DFT results

ωB97M-V//ωB97X-D3(BJ) predicts that the entrance-channel complex of the gas-phase Ni(PF<sub>3</sub>)<sub>3</sub> + HCl → NiHCl(PF<sub>3</sub>)<sub>3</sub> oxidative addition (singlet state) (remark: not checked against measurements) has an enthalpy at 298 K relative to the separated reactants of -36.9 kJ/mol. ωB97M-V/SMD//B3LYP-D4 predicts that Si–O bond cleavage in Si(OSiH<sub>3</sub>)<sub>3</sub>-OH (a cluster model of SiO<sub>2</sub>) by F⁻ in aqueous solution (with 3 extra explicit water molecules and 1 M etchant, via an associative route) (remark: this method missed its lab check) has an electronic energy of the reactant complex relative to the separated reactants of -55.6 kJ/mol, an electronic energy of the first transition state relative to the separated reactants (Si-F forms) of -40.5 kJ/mol, an electronic energy of the intermediate relative to the separated reactants (adduct) of -62.3 kJ/mol, an electronic energy of the second transition state relative to the separated reactants (Si-O breaks and H transfer) of 25.1 kJ/mol and an electronic energy of the product complex relative to the separated reactants of -62.0 kJ/mol. RPBE + transition-state theory with r²SCAN vibrations predicts that the Si vacancy on Si-terminated I4/mmm Pt2Si(001) (ideal cut, lowest-energy termination) (remark: the same calculation in r2SCAN missed its lab check on pure metals' adatoms; this ideal face wouldn't be stable in equilibrium) has a log10 of the defect's own diffusion coefficient in cm²/s at 300 °C of -12.4. rev-vdW-DF2 on r²SCAN+rVV10 geometries predicts that one Ar atom in FSG dielectric (SiOF) with [F] = 7 at.% (Si<sub>36</sub>F<sub>8</sub>O<sub>68</sub>) (remark: not checked against measurements; the glass is a bond-switching model) has a barrier to permeation (highest point of the easiest path through the glass, relative to the free gas, median over 5 cells) of 0.74 eV and a barrier to diffusion (highest point of the easiest path through the glass, relative to the lowest site, median over 5 cells) of 0.96 eV. r²SCAN + SOC predicts that yttrium boride (YB<sub>12</sub>) (space group Fm-3m) (r2SCAN-relaxed structure) has a ballistic conductance per area (across the (001) plane) of 0.358 ×10¹⁵ S/m², a ballistic conductance per area (across the (110) plane) of 0.408 ×10¹⁵ S/m² and a ballistic conductance per area (across the (111) plane) of 0.417 ×10¹⁵ S/m². PBEsol ΔSCF on r²SCAN+rVV10 geometries gives a C atom (bonded to 2 H, N and C; C-N 1.47 Å, C-C 1.52 Å; one of 3 alike) of intact adsorbed Hf(NEtMe)4 on bare Ru(0001) (coverage 0.63 per nm²) (remark: its lab check passed, but had no case like this) a core-level C 1s binding energy (from the Fermi level, calibrated to one measured line) of 285.34 eV. DD-r²SCAN gives P on Si's site next to a vacancy of O in α-quartz SiO2 (space group P3221) (net spin 0 μB at charge +3 and 1 μB at charge +2, in a metastable form at charge +2) (remark: it has rearranged away from the named sites; the pair isn't bound at some charges; an unsure charge correction) a transition level above valence band (+3/+2) of 4.81 eV and a transition level below conduction band (+3/+2) of 5.77 eV. ωB97M-V//ωB97X-D3(BJ) gives gaseous CH3CH2CH2CHCHCH2 (remark: not checked against measurements) an adiabatic ionization energy of 7.19 eV. harmonic transition-state theory on r²SCAN+rVV10//rev-vdW-DF2 predicts that Al(CH<sub>3</sub>)<sub>3</sub>Br(ads) → Al(CH<sub>3</sub>)<sub>2</sub>Br(ads) + CH<sub>3</sub>(ads) on mixed-terminated (Al/Sc) Al<sub>3</sub>Sc(111) (remark: the same calculation in rev-vdW-DF2 missed its lab check on barriers; an earlier saddle may be higher) has a log10 of the backward rate constant in s⁻¹ (300 °C, per site at unit coverages) of 5.4. r²SCAN+rVV10 gives the reaction O-H* + MoCl5 → O-MoCl4* + HCl on a-HfO<sub>2</sub> with an OH site density of 6.7 sites/nm² (1.19 nm² surface unit cell) (remark: one patch of a glass that a learned potential made; the saddle may be that of another motion) a Bader charge of the reacting Mo atom at the transition state of 2.22 e and a Bader charge of the reacting Cl atom at the transition state of -0.32 e. HSE06 on r²SCAN+rVV10 geometries gives B3 (zinc blende) GaN containing 12.5 at.% substitutional Mg (cation-site basis) and 4.17% compensating V_N (N-site basis) (no applied stress, one SQS realization with cell contents Ga<sub>42</sub>Mg<sub>6</sub>N<sub>46</sub>) (remark: not checked against measurements) a highest filled level relative to the wurtzite phase's (aligned at the anions) of -0.08 eV and a lowest empty level relative to the wurtzite phase's (aligned at the anions) of 0.21 eV. rev-vdW-DF2//r²SCAN+rVV10 gives the reaction SiHCl3(g) → SiHCl2* + Cl* (dissociative adsorption) at the two atoms of one dimer (bare Si and bare Si) on Si<sub>0.75</sub>Ge<sub>0.25</sub>(001)-(2×1):H, with the reaction site excluded from the H coverage (surface cell area 2.41 nm²) (remark: r2SCAN+rVV10 missed its lab check on barriers; one random arrangement of the alloy) an activation barrier (from the adsorbed state) of 0.20 eV, a transition-state energy (relative to the separated reactants) of -0.16 eV, a reverse barrier of 2.12 eV and an overall barrier (largest rise from any state to a later one) of 0.20 eV. ωB97M-V//ωB97X-D3(BJ) predicts that the gas-phase dissociation BH2(NH2)⁺ → BH(NH2) + H⁺ (remark: not checked against measurements) has a dissociation energy at 0 K of 7.59 eV. r²SCAN+rVV10 predicts that the reaction PH2C(CH3)3(g) → PHC(CH3)3* + H* (dissociative adsorption; PHC(CH3)3 goes to the In atom and H to the P atom) at the two atoms of one dimer (bare In and bare P) on clean InP(001)-(2×4) in the mixed-dimer model (surface cell area 2.77 nm²) (remark: not checked against measurements) has an adsorption energy before reaction (negative if bound) of -1.03 eV and a reaction energy (from the separated reactants to the product) of -0.87 eV. RPBE//rev-vdW-DF2 gives C<sub>2</sub>H<sub>2</sub>(ads) → CHC(ads) + H(ads) on Si-terminated C54-phase TiSi<sub>2</sub>(111) an activation barrier from the adsorbed reactant of 1.93 eV and an energy of the transition state relative to the gas-phase reactant of 0.08 eV. r²SCAN + T-matrix and Boltzmann transport gives the As vacancy in zincblende GaAs (space group F-43m) (defect charge +1, concentration 1e20 cm⁻³, carrier-phonon scattering not included) (remark: this method missed its lab check on dopants that give free carriers; the defect's scattering is probably a little low; a lower structure may have been missed; this charge state may not be the stable one) a mean phonon-defect scattering rate (0.5 THz) of 0.18 ns⁻¹, a mean phonon-defect scattering rate (1 THz) of 4.4 ns⁻¹, a mean phonon-defect scattering rate (1.5 THz) of 99 ns⁻¹, a mean phonon-defect scattering rate (2 THz) of 83 ns⁻¹, a mean phonon-defect scattering rate (3 THz) of 88 ns⁻¹ and a mean phonon-defect scattering rate (4 THz) of 89 ns⁻¹.